Calculated properties

Crystal; Symmetry; System; Functional; Remark; Result
L12 PtAu3; Pm-3m; neutral Au interstitial, 32-atom cell, Pt-rich; r2SCAN meta-GGA; doubtful; defect formation energy 3.81 eV
Tl4O3; P21/m; sheet, 2 layers; DFT-LDA; -; ionization potential (IP) 4.81 eV
Ge3Si; P63mc; (10-10) surface, 6.9 Å film, hydrogen-capped; DFT (PBEsol); -; "slab thickness between the outermost non-H nuclei 5.672 angstrom; closest contact distance among atoms other than hydrogen 2.393 angstrom"
CGe4Si7; Cm; -; optB86b-vdW; -; D(E) averaged from about 0.4 eV below to about 0.4 eV above E_F 0.096 states/eV per atom
ordered AlP0.2As0.8; R3m; -; DFT (PBEsol); -; lowest zone-center optical phonon frequency (negative if imaginary) 51.34 cm-1
L12 CdPt3(111) surface; -; 11.5 Å slab; r2SCAN+rVV10; doubtful: it includes the strain energy of another functional's geometry; γ_surf 1.67 J/m^2
SnPt2Se6 (tin platinum selenide); C2/m; isolated sheet, 1-layer-thick film; PBE+D3(BJ); -; energy of cleavage 0.50 J/m^2
Ga3AsSb2; P3m1; -; revPBE; -; calculated VBM–CBM gap 0.00 eV
ZnSiCS; R3m; isolated sheet, 5-layer-thick film; r2SCAN+D3(BJ); doubtful; electron work function 3.75 eV
Lu-Th-Al compound LuThAl6; P-6m2; B(i)^×, 24-atom cell, μ_i = μ_i(pure element); DFT (PBEsol); -; defect formation energy 1.20 eV
Nb2C (diniobium carbide); P-3m1; (0001) biaxial strain, ε_∥ = -1%; DFT (PBEsol); -; D(E) averaged from about 0.4 eV below to about 0.4 eV above E_F 0.490 states/eV per atom
Ta2O5 (tantalum pentoxide); Cmmm; V(Ta)^×, 28-atom supercell, Ta-rich conditions; vdW-DF-cx; doubtful: it includes the strain energy of another functional's geometry; defect formation energy 13.37 eV